crystal, space group, case, theory, remark, result
monoclinic CoScSi2Ti, "C2/m, no. 12", -, r2SCAN+rVV10, -, electronic density of states near the Fermi level (within about 0.4 eV) 0.583 states/eV per atom
monoclinic Al2BrClTe2, "Cm, no. 8", "neutral aluminum monovacancy (VAl) (next to 1 Br), pure-element reservoirs, 36-atom supercell", DFT (LDA), doubtful: it includes the strain energy of another functional's geometry, formation enthalpy 3.1 eV
monoclinic In4S7Se, "Cm, no. 8", -, rVV10, -, ρ 4.416 g cm⁻³; average distance from each atom to its closest neighbor 2.436 Å; lattice parameter a 21.48 Å; b 3.838 Å; lattice parameter c 7.144 Å; β (conventional cell) 103.1 °
monoclinic BaCaFeN2(010) slab, "C2/m, no. 12", film thickness 9.9 Å, PET-OMat-S (machine-learned potential), not the ground state, surface energy σ 0.5 J/m²
rhombohedral H6Li4Ru, "R-3c, no. 167", "neutral hydrogen monovacancy (VH), 44-atom supercell", DFT-PBEsol, -, total spin moment m_s of the cell 1 μB; largest on-site spin moment 0.146 μB
tetragonal IrV, -, "niobium at the vanadium position (Nb_{V}), substituted fraction x = 1/16", DFT-r2SCAN, -, electronic density of states near the Fermi level (within about 0.4 eV) 0.988 states/eV per atom
tetragonal CuNiZr4, "I422, no. 97", "tantalum at the zirconium position (TaZr), substituted fraction x = 1/16", DFT-PBEsol, -, electronic density of states near the Fermi level (within about 0.4 eV) 1.131 states/eV per atom
tetragonal CuMg2Sc2, "I4/mmm, no. 139", -, DFT-r2SCAN, "doubtful: the average over energy may be far from the value at the Fermi level itself, and can even change the other way", electronic density of states near the Fermi level (within about 0.4 eV) 0.759 states/eV per atom
TaNbPd, P4/nmm, "(100) surface, 4.9 Å film", HSEsol+SOC, -, WF 4.0 eV
hexagonal PPdSc(10-10) slab, "P-62m, no. 189", film thickness 22.6 Å, DFT-PBEsol, -, surface energy σ 1.9 J/m²
cubic Br6KRbRe, "F-43m, no. 216", -, DFT (LDA), not the ground state, magnetic moment per atom 0.3 Bohr magnetons per atom
La5Ir2Sb, Fmmm, "neutral La vacancy (3-fold site), 32-atom cell", r2SCAN+D3(BJ)-ATM, -, electronic density of states near the Fermi level (within about 0.4 eV) 0.861 states/eV per atom
YSc4In3N8, Pm, "neutral N vacancy (site 2 of 8), 32-atom cell, from the pure elements", DFT-HSE06, doubtful: it includes the strain energy of another functional's geometry, formation enthalpy 3.5 eV
orthorhombic GeLaNNi2(100) slab, "Cmcm, no. 63", film thickness 3.7 Å, SG4, doubtful: it includes the strain energy of another functional's geometry, surface energy σ 1.5 J/m²
CuFeSb, -, "(11-20) film, about 8 Å thick, with Au for the outermost Cu", DFT-HSE06, -, calculated energy gap 0.0 eV
monoclinic NiO4V(110) slab, "C2/c, no. 15", film thickness 9.0 Å, EV93, -, magnetic moment per atom 0.3 Bohr magnetons per atom
tetragonal HfSnZr, "P4/nmm, no. 129", "gallium at the tin position (GaSn), substituted fraction x = 1/8", PET-MAD-S 1.6 (machine-learned potential), -, ΔE_sub 0.1 eV
tetragonal CdFrP, "P4/nmm, no. 129", -, mBEEF, -, calculated energy gap 0.9 eV
monoclinic Ag5Au3Ca2In4Mg2, "Cm, no. 8", -, DFT-PBEsol, -, ρ 9.097 g cm⁻³; average distance from each atom to its closest neighbor 2.836 Å; lattice parameter a 16.20 Å; b 4.735 Å; lattice parameter c 8.294 Å; β (conventional cell) 99.65 °
orthorhombic MoNbW6, "Cmmm, no. 65", -, rMS-RPBEl, -, electronic density of states near the Fermi level (within about 0.4 eV) 0.418 states/eV per atom
Zr6NiGe2, P-62m, -, DFT-PBEsol, -, electronic density of states near the Fermi level (within about 0.4 eV) 1.045 states/eV per atom
orthorhombic Al6CoRh2Ru3, "Cmmm, no. 65", "neutral aluminum monovacancy (VAl) (14-fold site), 36-atom supercell", DFT-r2SCAN, -, electronic density of states near the Fermi level (within about 0.4 eV) 0.563 states/eV per atom
LaAuS2, Pc, "neutral S vacancy (next to 2 Au), 32-atom cell, from the pure elements", PET-MAD-S 1.6 (machine-learned potential), -, formation enthalpy 2.5 eV
monoclinic As3Cu2In8Li2PS8, "Pm, no. 6", -, DFT-HSE06, doubtful: it includes the strain energy of another functional's geometry, "energy of mixing ΔE_mix (reference states: LiCuIn4As2S4 and LiCuIn4P2S4, both in space group Pmn21) -0.448 meV atom⁻¹"
orthorhombic AlPd2(001) slab, "Pnma, no. 62", film thickness 3.9 Å, DFT (LDA), -, WF 4.8 eV
rhombohedral chromium silicon telluride, "R-3, no. 148", "germanium at the silicon position (GeSi), substituted fraction x = 1/6", DFT (LDA), doubtful: it includes the strain energy of another functional's geometry, ΔE_sub 0.1 eV
Ti3Fe8Al, P3m1, "Mn substituting for Ti (next to 1 Al, 12 Fe and 3 Ti), 1 in 9", DFT-PBEsol, -, electronic density of states near the Fermi level (within about 0.4 eV) 1.196 states/eV per atom; spin polarization near the Fermi level -3.60 %; total spin moment m_s of the cell 21.6 μB; largest on-site spin moment 2.772 μB
tetragonal CrPd4, "I4/m, no. 87", -, DFT (LDA), not the ground state, volume 14 Å3/atom
rhombohedral AsCaClZn, "R-3m, no. 166", -, HSEsol, -, calculated energy gap 1.7 eV
Cd3HgZn2S6, P3m1, "Te substituting for S (site 5 of 6), 1 in 18", WC, -, calculated maximum bandgap in the neighbourhood of the Fermi energy 0.840 eV; calculated HOMO-LUMO gap 0.840 eV
BaNiSb, P213, "(001) surface, 10.2 Å film", DFT-HSE06, -, WF 3.2 eV
cubic CoGaIrSc(110) slab, "F-43m, no. 216", film thickness 10.7 Å, DFT-HSE06, doubtful: it includes the strain energy of another functional's geometry, surface energy σ 1.1 J/m²